Ca2Ni21B6 in Fm-3m, (100) surface; RPBE; O adsorption energy (RPBE) -0.86 eV; *CO adsorption energy ΔE from RPBE -1.84 eV; ΔE_O* − ΔE_CO* from RPBE 0.98 eV
Fe7 Ga1 in No. 139, (001)-oriented surface; RPBE; O adsorption energy (RPBE) -0.65 eV; C adsorption energy (RPBE) 0.96 eV; RPBE adsorption energy of C relative to that of O 1.612 eV